Task: estimate the r2SCAN meta-GGA result for orthorhombic LaSmO2I2 (space group Pmma).
Answer: modulus of rigidity 17 GPa and elastic modulus 42 GPa

Q: What does r2SCAN meta-GGA give for cubic Rb8Na3InAl4F24 (space group Pm-3m)?
A: The modulus of rigidity is 22 GPa and the elastic modulus is 57 GPa.